alpha-PtO$_2$ in P6$_3$mc, sheet, 1 layer by DFT-LDA → electron affinity (EA) 5.71 eV
monoclinic BiSbSe$_2$I$_2$ in P2$_1$/m, sheet, 1 layer by PBE+D3(BJ) → electron affinity (EA) 4.52 eV
monoclinic Sn$_2$Ge$_2$SSe$_3$ in Pm, sheet, 1 layer by rev-vdW-DF2 (remark: doubtful) → electron affinity (EA) 3.43 eV
Th2CeO6 in Immm, (001) surface, 17.5 Å film by HSE → electron affinity (EA) 1.98 eV
(11$\bar{2}$0)-oriented rhombohedral Pb$_4$SnTe$_5$ surface in R$\bar{3}$m, 9.1 Å film by rSCAN → electron affinity (EA) 3.86 eV
stishovite (SiO$_2$) in P4$_2$/mnm, (001) surface, 6.7 Å film by PBE+D3(BJ) → electron affinity (EA) 4.55 eV [experimental value: SiO2 (amorphous): electron affinity 0.9 eV (300 K, approximate)]
(001)-oriented monoclinic Ge$_2$Si$_3$ surface in C2/m, 16.1 Å film, hydrogen-capped by r²SCAN → electron affinity (EA) 3.68 eV
(11$\bar{2}$0)-oriented trigonal AgCuCl$_2$ surface in P3m1, 5.9 Å film by HSE → electron affinity (EA) 3.64 eV
(100)-oriented o-HfO$_2$ surface in Pca2$_1$, 7.9 Å film by GGA-PBE → electron affinity (EA) 2.95 eV [experimental value: HfO2 (phase not stated): electron affinity 2.5 eV]
(001)-oriented β-Ga$_2$O$_3$ surface in C2/m, 5.6 Å film by r²SCAN → electron affinity (EA) 5.01 eV [experimental value: Ga2O3 (C2/m): electron affinity 4 eV (approximate)]
reidite (ZrSiO4) in I41/a, (001) surface, 10.5 Å film by GGA-PBEsol → electron affinity (EA) 3.33 eV
CdHgTe2 in P3m1, (11-20) surface, 6.9 Å film by HSE → electron affinity (EA) 3.68 eV
monoclinic SnPt$_2$S$_2$Se$_4$ in C2, sheet, 2 layers by HSE06@PBE → electron affinity (EA) 4.33 eV
(100)-oriented orthorhombic CdZnTe$_2$ surface in Pmn2$_1$, 6.8 Å film by r²SCAN → electron affinity (EA) 3.31 eV
InGaNAs, (11-20) film, about 8 Å thick (on the ordered crystal's own axes), with Sb for the outermost As by GGA-PBE → electron affinity (EA) 4.42 eV
CdSbSe$_3$, sheet by DFT-LDA → electron affinity (EA) 4.91 eV
(010)-oriented monoclinic In$_3$AlGaAs$_5$ surface in Cm, 4.2 Å film by PBE0@PBE → electron affinity (EA) 3.05 eV
Cs$_2$GeCl$_6$, (111) film, about 11 Å thick, with Cu for the outermost Cs by DFT-LDA → electron affinity (EA) 6.87 eV
(11$\bar{2}$0)-oriented rhombohedral Al$_2$PSb surface in R3m, 4.1 Å film by LAK → electron affinity (EA) 3.50 eV
TiO$_2$(B), (110) surface, 10.7 Å film by r²SCAN → electron affinity (EA) 4.41 eV [experimental value: TiO2 (phase not stated): electron affinity 4.8 eV (single crystal, (110) face, derived from measured work function minus bulk Fermi level depth, UPS and conductivity)]
Cr$_2$O$_2$BrCl, sheet by GGA-PBEsol → electron affinity (EA) 4.75 eV
(010)-oriented monoclinic Pt$_3$Se$_4$Te$_2$ surface in C2/m, 3.9 Å film by GGA-PBEsol → electron affinity (EA) 4.81 eV
WMoS$_2$Te$_2$, sheet by GGA-PBEsol (remark: doubtful) → electron affinity (EA) 4.76 eV
rucklidgeite (PbBi$_2$Te$_4$), sheet, 1 layer by rev-vdW-DF2 → electron affinity (EA) 4.54 eV
HfSnS4 in Imma, (110) surface, 5.1 Å film by r²SCAN → electron affinity (EA) 4.68 eV
Cd2SSe in Pmc21, (010) surface, 14.6 Å film by PBEsol+D3(BJ) → electron affinity (EA) 4.46 eV
GaTe, neutral gallium antisite on the tellurium site ($\mathrm{Ga_{Te}}$) in a sheet, 36-atom cell by HSE (remark: doubtful) → electron affinity (EA) 4.66 eV
(010)-oriented monoclinic Ga$_3$AlN$_3$P surface in Cm, 6.7 Å film by DFT-LDA → electron affinity (EA) 4.00 eV
(11$\bar{2}$0)-oriented rhombohedral InBAs$_2$ surface in R3m, 7.5 Å film by DFT-LDA → electron affinity (EA) 4.57 eV
(110)-oriented cubic Cu$_4$OS surface in P$\bar{4}$3m, 9.6 Å film by HSE (remark: doubtful: the step to a band edge, which was taken from another method's bands, may not hold here) → electron affinity (EA) 5.20 eV
Ga$_6$Te$_2$SSe$_3$, sheet by r²SCAN (remark: doubtful) → electron affinity (EA) 3.66 eV
(010)-oriented orthorhombic CdHgZnTe$_3$ surface in Imm2, 6.9 Å film by HSE06@PBE → electron affinity (EA) 3.72 eV